1. EuF$_3$ (P6$_3$/m): r²SCAN formation energy -3.97 eV/atom; vs experiment: EuF3 (orthorhombic, Pnma): formation enthalpy -1620 kJ/mol, or -4.198 eV/atom
2. Rb$_3$AgSe (Pnma): r²SCAN net magnetic moment 0.00 μB/atom
3. Li$_4$CrN$_3$ (C2/m): r²SCAN density 2.56 g/cm³, energy above competing phases 48 meV/atom, cohesive energy 3.77 eV/atom
4. GdAgSn (P6$_3$mc): r²SCAN net magnetic moment 0.00 μB/atom
5. Ra$_2$MgF$_6$ (I4/mmm): r²SCAN0 net magnetic moment 0.00 μB/atom
6. LiEuOs$_4$P$_4$ (P4/mmm): r²SCAN volume 16.4 Å³/atom
7. NaBr2 (R-3m): a learned potential, harmonic, on a structure that the potential relaxed and DFT didn't lowest optical phonon at Γ (negative if imaginary) by a learned potential 35 cm⁻¹, highest phonon at Γ without the LO shift by a learned potential 217 cm⁻¹, lowest phonon among the waves that double the cell (negative if imaginary) by a learned potential -9 cm⁻¹, top of the phonon spectrum by a learned potential 260 cm⁻¹
8. Li2Mn2Hg13O3 (P2/m): r²SCAN density 10.99 g/cm³, cohesive energy 1.86 eV/atom, states at Fermi level 0.27 per eV per atom
9. CsCl-type KF: r²SCAN density 2.98 g/cm³, energy above competing phases 57 meV/atom; vs experiment: KF (Fm-3m): density 2.5 g/cm³ (specific gravity)
10. Rh$_3$Ga (Pm-3m): r²SCAN shear modulus 62 GPa, Young's modulus 172 GPa
11. HgAu$_2$O$_4$ (I4$_1$/a): r²SCAN+D4 theoretical band gap 1.07 eV
12. NaSi$_2$As$_2$ (C2/m): r²SCAN bulk modulus 46 GPa